In3GaTe2S2 [P3m1, #156] by rev-vdW-DF2 → formation energy from the elements -0.38 eV/atom
gallium selenide, 2D sheet, double layer, 180° relative rotation, Se facing a hollow of the other layer by DFT-LDA → ionization energy 5.67 eV